DFT (r2SCAN) gives a (010) surface slab of Cr2MnO8Ta (~10 Å thick, indexed on the ordered crystal's axes, outermost O replaced by Se) an electronic density of states near the Fermi level (within about 0.2 eV) of 0.345 states/eV per atom, a spin polarisation near the Fermi level of 78.01 % and a maximum local spin moment of 3.232 μ_B.
r2SCAN-L predicts that AlCCrTa (P63mc) has an electronic density of states near the Fermi level (within about 0.2 eV) of 0.550 states/eV per atom.
hybrid DFT (HSE06) gives a (110)-oriented AlAu surface (P4/nmm) (10.0 Å thick film) an electronic density of states near the Fermi level (within about 0.2 eV) of 0.195 states/eV per atom.
DFT (r2SCAN) gives the (11-20) surface of BaIr2PdGa4 (R-3m) (4.3 Å film) an electronic density of states near the Fermi level (within about 0.2 eV) of 0.618 states/eV per atom.
DFT (r2SCAN) predicts that AgGdMg (P-62m) (remark: not the ground state; doubtful: it relaxed to a cell whose proportions differ from the given one's by over 8%) has an electronic density of states near the Fermi level (within about 0.2 eV) of 0.668 states/eV per atom, a spin polarisation near the Fermi level of 6.70 % and a maximum local spin moment of 7.433 μ_B.
DFT (r2SCAN) gives a (110) surface slab of Hf2PdPt3 (t ≈ 7 Å, outermost Pd atoms replaced with Au) (remark: doubtful) an electronic density of states near the Fermi level (within about 0.2 eV) of 0.455 states/eV per atom.
DFT (PBEsol) predicts that a (110)-oriented AgMgPtZr surface (F-43m) (4.6 Å thick film) has an electronic density of states near the Fermi level (within about 0.2 eV) of 0.890 states/eV per atom.
hybrid DFT (HSE06) gives GeTiZr (I4/mmm) an electronic density of states near the Fermi level (within about 0.2 eV) of 0.744 states/eV per atom.
DFT (PBEsol) predicts that the (110) surface of Co3Cu2Al8 (Cmmm) (6.5 Å film) has an electronic density of states near the Fermi level (within about 0.2 eV) of 0.578 states/eV per atom.
r2SCAN+SOC predicts that BaLaAu2Sn2 (P-3m1) has an electronic density of states near the Fermi level (within about 0.2 eV) of 0.580 states/eV per atom.
DFT (PBEsol) gives a (100)-oriented Ag2Au3In surface (Pmmn) (9.6 Å thick film) an electronic density of states near the Fermi level (within about 0.2 eV) of 0.321 states/eV per atom.
DFT (r2SCAN) gives Al5Rh4Ru (P4/mmm) an electronic density of states near the Fermi level (within about 0.2 eV) of 0.216 states/eV per atom.
DFT (r2SCAN) gives a (110)-oriented Ag4HfMg5 surface (P4/mmm) (6.7 Å thick film) an electronic density of states near the Fermi level (within about 0.2 eV) of 0.505 states/eV per atom.
hybrid DFT (HSE06) gives a (100) film of RuRh4Pt4 (about 8 Å thick (on the ordered crystal's own axes), with Pd for the outermost Pt) an electronic density of states near the Fermi level (within about 0.2 eV) of 0.753 states/eV per atom.
r2SCAN+SOC gives a (001)-oriented C3Hf2Zr2 surface (P-1) (11.2 Å thick film) an electronic density of states near the Fermi level (within about 0.2 eV) of 0.618 states/eV per atom.
SG4 predicts that a (10-10)-oriented AlCaMg surface (P-62m) (20.3 Å thick film) (remark: doubtful) has an electronic density of states near the Fermi level (within about 0.2 eV) of 0.630 states/eV per atom.